Computed values

With PBEsol, we obtain for BaCa$_{4}$Mg [P4/mmm] a volume per atom of 40.1 Å³/atom.
Calculations on K2ThBr6 [P-31m] (+2% uniaxial strain along [11-20]) with r2SCAN+D3(BJ) yield a cell parameter along the c axis of 6.375 Å, a mass density of 3.633 g/cm³, a mean nearest-neighbor separation of 2.946 Å, a shortest K nearest-neighbour distance of 3.269 Å, a longest K–neighbour distance in the first coordination sphere of 3.294 Å and a mean transverse strain ε$_{trans}$ of -0.614 %.
With HSE06, we obtain for B$_{4}$Ni [R$\bar{3}$m] a density of electronic states g(E) within roughly 0.2 eV on either side of the Fermi level of 0.102 states/eV per atom.
Calculations on WV2B6 [P6/mmm] with PET-OMAD-S (machine-learned potential) yield a formation enthalpy of -0.58 eV atom⁻¹.
Calculations on AsPSiSr [I2$_{1}$2$_{1}$2$_{1}$] with HISS yield an electron effective mass of 0.39 m₀.
Calculations on CoIn$_{5}$La [P4/mmm] with r2SCAN+rVV10 yield a volume per atom of 23.0 Å³/atom.
With HSE06, we obtain for AsNi$_{5}$Zr [P4/mmm] (constrained to the ZrPd$_{5}$As lattice) a calculated band gap of 0.00 eV.
With rVV10, we obtain for SSe$_{2}$Sn$_{3}$Te$_{3}$ [P1] a minimum optical phonon frequency ω$_{min}$ at the Γ point (imaginary modes negative) of 49.26 cm-1.
Calculations on LaRhPt [Imma] with PBEsol yield a bulk resistivity at room temperature of 37.3 μΩ cm.
With PBEsol, we obtain for Cd$_{6}$S$_{3}$SeTe$_{2}$ [P3m1] a C$_{44}$ of 12.84 GPa, a Voigt-Reuss-Hill Poisson ratio ν$_{VRH}$ of 0.364, a speed of sound (longitudinal, polycrystalline) of 3.611 km/s, a speed of sound (shear waves, polycrystal) of 1.668 km/s and a Debye temperature derived from elastic moduli of 183.7 K.
Calculations on Cd$_{2}$MnSe$_{3}$ [P6$_{3}$mc] (constrained to the Cd$_{2}$MnS$_{3}$ lattice) with PBEsol (remark: without LO-TO splitting) yield a top zone-centre optical mode of 271 cm-1.
Calculations on ordered In$_{0.6}$Ga$_{0.4}$As$_{0.2}$Sb$_{0.8}$ [R3m] (-1.5% strain applied along the [0001] axis) with PBEsol yield a minimum optical phonon frequency ω$_{min}$ at the Γ point (imaginary modes negative) of 25.51 cm-1.
With r2SCAN, we obtain for wurtzite SeZn [P6$_{3}$mc] an energy relative to zinc blende of 4.12 meV atom⁻¹.
Calculations on ordered In$_{0.2}$Al$_{0.8}$P [I$\bar{4}$] with PET-OMAD-S (machine-learned potential) (remark: without LO-TO splitting) yield a top zone-centre optical mode of 431 cm-1.
Calculations on ordered GaP$_{0.5}$As$_{0.25}$Sb$_{0.25}$ [P$\bar{4}$m2] with r2SCAN yield a C$_{13}$ of 50.68 GPa, a C$_{33}$ of 118.7 GPa, a C$_{44}$ of 56.89 GPa, a Voigt-Reuss-Hill Poisson ratio ν$_{VRH}$ of 0.235, a Vickers hardness predicted by an empirical model of 7.089 GPa and a speed of sound (longitudinal, polycrystalline) of 5.271 km/s.
Calculations on Na$_{2}$PbS$_{3}$SeZn [Cm] with MS-B86bl (remark: doubtful: it includes the strain energy of another functional's geometry) yield a formation enthalpy of -0.62 eV atom⁻¹.
Calculations on AgInO$_{4}$Zn$_{2}$ [I$\bar{4}$2m] (under uniaxial strain of -3% in the [110] direction, other dimensions fixed) with r2SCAN+D4+SOC yield a strain energy E$_{s}$ of 6.512 meV atom⁻¹ and a tension-positive uniaxial stress of -5.142 GPa.
Calculations on Sc2PBi [P63/mmc] (at 1.5 GPa) with PBEsol yield a minimum optical phonon frequency ω$_{min}$ at the Γ point (imaginary modes negative) of 53.03 cm-1.
Calculations on Li3BrICl [Cc] (+0.75% biaxial strain in the (100) plane) with evGW@r2SCAN yield a calculated band gap of 7.60 eV.
Calculations on CGe$_{3}$Si$_{4}$ [P3m1] with HISS yield a calculated band gap of 0.00 eV.
Calculations on LaOSe$_{2}$Tl [Aem2] with TM yield a formation enthalpy of -1.70 eV atom⁻¹.
With r2SCAN, we obtain for MgZn4S4Se [R3m] an a of 3.885 Å, a cell parameter along the c axis of 47.74 Å, a mass density of 3.936 g/cm³ and a mean nearest-neighbor separation of 2.357 Å.
Calculations on Br$_{5}$CdClIrRb [P1] with MACE-MPA-0+D3(BJ) (machine-learned potential) yield a Voigt–Reuss–Hill shear modulus of 6.30 GPa, a VRH Young's modulus of 16.37 GPa, a Γ-point frequency of the computational cell's topmost phonon branch of 293.5 cm-1, a ΔE$_{mix}$ vs. P312 RbCdIrCl$_{6}$ and P312 RbCdIrBr$_{6}$ of -0.941 meV atom⁻¹, a Voigt-Reuss-Hill Poisson ratio ν$_{VRH}$ of 0.299 and a speed of sound (longitudinal, polycrystalline) of 2.194 km/s.
With PBEsol, we obtain for CuRhSi$_{2}$Ti [I$\bar{4}$m2] a formation enthalpy of -0.61 eV atom⁻¹.
With r2SCAN, we obtain for Pt5Ni [P4/mmm] (remark: doubtful) a formation enthalpy of -0.06 eV atom⁻¹.
Calculations on ordered Cs$_{0.25}$Rb$_{0.25}$K$_{0.5}$I [P2/m] with HSE06 yield a speed of sound (shear waves, polycrystal) of 1.252 km/s and a Debye temperature derived from elastic moduli of 112.3 K.
Calculations on InS$_{2}$Ta [P$\bar{6}$m2] (+2.4% strain applied along the [0001] axis) with r2SCAN (remark: doubtful: two programs disagree under PBEsol) yield a bulk resistivity at room temperature of 43.0 μΩ cm.
With PBEsol, we obtain for ordered In$_{0.5}$Al$_{1.5}$O$_{3}$ [Cm] a static k value of 9.7.
Calculations on ordered AlAs$_{0.4}$P$_{0.6}$ [R3m] (biaxially strained by +1.5% in the (0001) plane) with r2SCAN yield an a of 3.989 Å, a cell parameter along the c axis of 47.78 Å, a mass density of 2.858 g/cm³, a mean nearest-neighbor separation of 2.402 Å, a shortest Al nearest-neighbour distance of 2.374 Å and a longest Al–neighbour distance in the first coordination sphere of 2.457 Å.
With LDA, we obtain for Heusler Ru$_{2}$SiV (P = 7.5 GPa) (remark: not the ground state) a net magnetization of 0.09 μB per atom.
With SevenNet-0 (machine-learned potential), we obtain for AgLi$_{2}$PS$_{4}$ [I$\bar{4}$2m] a formation enthalpy of -0.69 eV atom⁻¹.
With LDA, we obtain for Ag$_{3}$O$_{6}$ScY$_{2}$ [C2/m] (remark: doubtful: it includes the strain energy of another functional's geometry) a formation enthalpy of -2.55 eV atom⁻¹.